Calculated properties

RPBE-D3//r2SCAN+rVV10 gives In(NMe2)3 adsorbed on α-cristobalite SiO2(101) with 4.9 single silanols per nm² (coverage 0.61 per nm², reacted: InC6H20N3 (with H2 from the surface, on O)) (remark: the same calculation in r2SCAN+rVV10 missed its lab check; counts from the monomer, though the vapour can be largely dimers) a reactive adsorption energy relative to the gas-phase molecule (negative = exothermic) of -3.35 eV.

HSE06-D3//r2SCAN+rVV10 gives F2 adsorbed on bare monoclinic HfO2(-111) (coverage 0.76 per nm², reacted: split into 2 × F (on Hf), 1 F-F bond opened) (remark: not checked against measurements) a reactive adsorption energy relative to the gas-phase molecule (negative = exothermic) of -3.64 eV.

rev-vdW-DF2//r2SCAN+rVV10 predicts that CF₃COOH adsorption on OH- and H-covered Si(100)-2×1, one OH and one H per dimer, all OH on the same side of the row (coverage 0.85 per nm², reacted: 1 of its O on 1 Si, 1 of its C on 1 Si, inserted into a surface bond, and in the surface 1 Si-Si bond opened) (remark: not checked against measurements; other products may be lower) has a reactive adsorption energy relative to the gas-phase molecule (negative = exothermic) of -1.26 eV.

ωB97M-V//r2SCAN+rVV10 gives F₂ adsorbed on fluorinated β-Ga₂O₃(010) with 2.9 terminal and 8.7 bridging F per nm² (coverage 0.73 per nm², reacted: split into F (on O) and F (on Ga), 1 F-F bond opened) (remark: not checked against measurements; the surface is metastable, as it has a lower form; other products may be lower) a reactive adsorption energy relative to the gas-phase molecule (negative = exothermic) of -1.36 eV.

RPBE predicts that Br₂ on clean Ru(0001) (coverage 0.99 per nm², reacted: split into 2 × Br (on Ru), 1 Br-Br bond opened) (remark: the same calculation in r2SCAN+rVV10 missed its lab check) has a reactive adsorption energy relative to the gas-phase molecule (negative = exothermic) of -4.09 eV.

RPBE-D3//r2SCAN+rVV10 gives HCl on the clean SrO-terminated tetragonal SrTiO₃(001) surface (coverage 0.83 per nm², reacted: split into Cl (on Sr) and H (on O), 1 Cl-H bond opened) (remark: not checked against measurements; the real surface's reconstruction is left out; other products may be lower) a reactive adsorption energy relative to the gas-phase molecule (negative = exothermic) of -2.65 eV.

rev-vdW-DF2 gives Si(nPr)(OMe)3 adsorbed on bare Mo(110) (coverage 0.65 per nm², reacted: split into SiC5H13O2 (on Mo) and CH3O (on Mo), 1 Si-O bond opened) (remark: the same calculation in r2SCAN+rVV10 missed its lab check; other products may be lower) a reactive adsorption energy relative to the gas-phase molecule (negative = exothermic) of -2.17 eV.

RPBE-D3//r2SCAN+rVV10 predicts that B₂H₆ adsorbate on a bare m-ZrO₂(1̄11) slab (coverage 0.75 per nm², reacted: 1 of its B on 1 O, 3 of its H on 1 Zr, 1 of its B on 1 Zr, rearranged, and in the adsorbate 1 B-H bond opened) (remark: not checked against measurements; other products may be lower) has a reactive adsorption energy relative to the gas-phase molecule (negative = exothermic) of -1.38 eV.

ωB97M-V//r2SCAN+rVV10 gives F2 adsorbed on β-Si3N4(0001) with 6.0 NH2 and 6.0 NH per nm² (coverage 0.67 per nm², reacted: split into NH2F (with NH2 from the surface, unbound) and F (on Si), 1 F-F bond opened) (remark: not checked against measurements) a reactive adsorption energy relative to the gas-phase molecule (negative = exothermic) of -4.14 eV.

r2SCAN+rVV10 predicts that RuCp2 adsorbed on bare TiN(111), ending in Ti (coverage 1.08 per nm², reacted: split into RuC10H8 (on Ti) and 2 × H (on Ti), 2 Ru-C and 2 C-H bonds opened) (remark: this method missed its lab check; the slab's magnetism is unchecked; the slab's magnetism is probably much exaggerated; other products may be lower) has a reactive adsorption energy relative to the gas-phase molecule (negative = exothermic) of -7.01 eV.

ωB97M-V//r2SCAN+rVV10 gives the Si₂H₆/AlN(101̄0) adsorption system with a bare substrate (coverage 1.08 per nm², reacted: split into Si2H4 (on N) and 2 × H (on Al), 2 Si-H bonds opened) (remark: not checked against measurements; other products may be lower) a reactive adsorption energy relative to the gas-phase molecule (negative = exothermic) of -4.50 eV.

RPBE-D3//r2SCAN+rVV10 predicts that MoCl₅/wz-ZnO(101̄0), hydroxylated (terminal OH: 3.0 nm⁻², bridging OH: 3.0 nm⁻², H₂O: 3.0 nm⁻²) (coverage 0.75 per nm², reacted: split into MoOCl4 (with O from the surface, unbound) and Cl (on Zn), 1 Mo-Cl bond opened) (remark: not checked against measurements; other products may be lower) has a reactive adsorption energy relative to the gas-phase molecule (negative = exothermic) of -3.11 eV.

r2SCAN+rVV10 gives the SiI₄/NiAl(110) adsorption system with a bare substrate (coverage 1.08 per nm², reacted: split into Si (on Al and Ni) and 4 × I (on Al and Ni), 4 I-Si bonds opened) (remark: this method missed its lab check; other products may be lower) a reactive adsorption energy relative to the gas-phase molecule (negative = exothermic) of -3.71 eV.